First-principles data

| crystal | symmetry | system | theory | average volume per atom [A^3/atom] |
|---|---|---|---|---|
| ordered PbSe0.5Te0.5 | P4/nmm | under biaxial strain of +0.8% in the (001) plane | hybrid DFT (HSE06) | 33 |
| PF3 (phosphorus trifluoride) | Ama2 | under an applied pressure of 0.5 GPa | rVV10 | 16 |